When the (010) face of IrCaSr2 in Pnma (14.5 Å thick film) is calculated with r2SCAN+SOC (remark: doubtful: the k-mesh, or the interpolation on it, may be too coarse), the work function Φ is 2.50 eV. We ran r2SCAN on the (11-20) face of InNiNb4C2 in P-6m2 (7.8 Å thick film) and found that its mean nearest-neighbour distance is 2.268 Å, its film thickness measured between the outermost atomic centers is 6.375 Å and its shortest interatomic distance d_min is 2.054 Å. We ran HSE06 on Ti substituting for Nb in Nb2MoNi in P4/mmm (1 in 16) and found that its DOS near E_F (about ±0.4 eV) is 0.580 states/eV per atom. We ran PBEsol on SnHgCu2SeS3 in Cm and found that its V/N is 21.7 A^3/atom. When substitutional Mo on the Ti site in Nb3Ti2Ge3 in P63/mcm (1 of 8 replaced) is calculated with r2SCAN, the substitution energy is 0.72 eV. When the (100) surface of RuWO5 in Pmma (5.8 Å film) is calculated with PBEsol, the DOS near E_F (about ±0.2 eV) is 0.590 states/eV per atom. When the neutral O vacancy (site 2 of 4) in ZnSnO3 (zinc metastannate) in Pnc2 (40-atom cell, chemical potentials of the pure elements) is calculated with HSE06 (remark: doubtful: it includes the strain energy of another functional's geometry), the E_form is 3.52 eV. When the (100) face of PdK2S2 in Pbam (13.6 Å thick film) is calculated with HSE06, the mean nearest-neighbour distance is 2.667 Å, the film thickness measured between the outermost atomic centers is 12.73 Å and the shortest interatomic distance d_min is 2.343 Å. We ran r2SCAN on MoNb10 in C2/m and found that its V/N is 17.8 A^3/atom. When substitutional In on the Si site in Cu2LaGeSi in I4mm (1 of 5 replaced) is calculated with r2SCAN, the DOS near E_F (about ±0.4 eV) is 0.306 states/eV per atom. We ran SG4 on the (10-10) face of Al3ZnSc3Si2 in P-62m (17.4 Å thick film) and found that its work function Φ is 3.29 eV. We ran PBEsol on C14 Ru2Y and found that its DOS near E_F (about ±0.4 eV) is 1.098 states/eV per atom. When PbZnCa in P63mc is calculated with r2SCAN-L, the DOS near E_F (about ±0.2 eV) is 0.116 states/eV per atom. We ran HSE06 on the (100) face of SnAg2S2Te in Cmc21 (18.4 Å thick film) and found that its valence band maximum below the vacuum level is 5.78 eV. We ran HSE12s on the neutral Ge vacancy (site 7 of 7) in Sn7Ge7Si2 in P3m1 (48 atoms/cell) and found that its calculated highest occupied to lowest unoccupied eigenvalue gap is 0.000 eV. We ran r2SCAN on substitutional Co on the Mg site in AlB2-type magnesium diboride in P6/mmm (1 of 8 replaced) and found that its substitution energy is 0.72 eV. When PbSr4S5 in I4/m is calculated with HSE06, the V/N is 27.4 A^3/atom. We ran HISS on the (100) surface of Y8RuCu2 in C2/m (8.1 Å film) and found that its work function Φ is 3.10 eV. We ran HSE06 on substitutional Mn on the Os site in OsHCl6 in C2/m (1 of 4 replaced) and found that its calculated max. energy gap near E_F is 0.948 eV, its calculated highest occupied to lowest unoccupied eigenvalue gap is 0.226 eV, its net magnetic moment of the simulation cell (spin only) is 1 Bohr magnetons and its maximum local spin moment is 3.031 Bohr magnetons. When substitutional As on the S site in HgCd2S2Se in I-4m2 (1 of 10 replaced) is calculated with r2SCAN, the lattice parameter a is 4.252 Å, the length of lattice vector c is 17.89 Å, the mean distance between the dopant and its 4 nearest neighbours is 2.569 Å and the change in average atomic volume is 0.571 %. We ran HSEsol on the (001) face of SnCu2In2 in C2/c (8.6 Å thick film) and found that its calculated band gap is 0.00 eV. When AlGaInAs3 in P3m1 is calculated with GW (G0W0@r2SCAN), the calculated band gap is 1.08 eV. When the neutral Ca self-interstitial in ZnCaBaS3 in Cmcm (36-atom cell, chemical potentials of the pure elements) is calculated with PET-OMat-S (machine-learned potential), the E_form is 1.20 eV. When substitutional Fe on the Co site (site 1 of 4) in Co9MnV2 in P4/mmm (11.1% Fe doping) is calculated with PBEsol+SOC (remark: doubtful), the DOS near E_F (about ±0.4 eV) is 1.130 states/eV per atom, the net magnetic moment of the simulation cell (spin only) is 0.217 Bohr magnetons, the maximum local spin moment is 1.942 Bohr magnetons and the largest orbital moment magnitude on any atom is 0.049 Bohr magnetons. We ran HSE06 on the (110) surface of TiRu5Si4 in P4/mmm (8.3 Å film) and found that its calculated band gap is 0.00 eV. When Ge3Pb5 in Fmm2 is calculated with HSE06 (remark: doubtful: it includes the strain energy of another functional's geometry), the formation energy from the elements is 0.27 eV/atom. We ran HSE06 on Bi3Sr4Li4Sb in I4mm and found that its VRH shear modulus G is 23.60 GPa, its Young's modulus (Voigt–Reuss–Hill average) is 57.03 GPa, its alloy formation enthalpy from the P4/nmm parent compounds LiSrBi and LiSrSb is 1.275 meV atom⁻¹, its Voigt-Reuss-Hill Poisson ratio ν_VRH is 0.208, its polycrystalline longitudinal sound velocity is 3.443 km s⁻¹ and its v_t (polycrystal) is 2.090 km s⁻¹. When ZnCd7S2Se6 in Pm is calculated with r2SCAN, the calculated max. energy gap near E_F is 1.154 eV and the calculated highest occupied to lowest unoccupied eigenvalue gap is 1.154 eV. When a slab model of the (001) surface of Ni2Co5 (film thickness ~11 Å, {210}-oriented with respect to the parent cubic axes, Ru in place of the outermost Co) is calculated with HISS (remark: doubtful: the run may have ended in a false, metastable or unconverged electronic or spin state), the DOS near E_F (about ±0.2 eV) is 0.112 states/eV per atom, the spin polarisation in the vicinity of the Fermi level is 92.69 % and the maximum local spin moment is 2.300 Bohr magnetons. We ran r2SCAN on Zr2O in P42/mnm and found that its V/N is 16.0 A^3/atom. When Si substituting for Sb (site 1 of 4) in In3AlAs2Sb2 in Cm (1 in 8) is calculated with HSE06 (remark: doubtful: it includes the strain energy of another functional's geometry), the substitution energy is 1.45 eV. We ran HSEsol on substitutional Cu on the Ag site in AlAgY in P3m1 (1 of 18 replaced) and found that its DOS near E_F (about ±0.4 eV) is 0.392 states/eV per atom.